Simulation summary

When unstrained BaTiO3 (cubic, Pm-3m) is measured, the static permittivity is 1610 (448 K, at 1 MHz).
Task: estimate the PBEsol result for cubic BTO (space group #221) (same cell size and shape as SrTiO3).
Answer: static dielectric constant 292.1

Task: estimate the MACE-MPA-0 (machine-learned potential) result for tetragonal Y2Ti2O3S3 (space group #115).
Answer: lowest ω_opt(Γ) (< 0 if imaginary) -101.2 cm^-1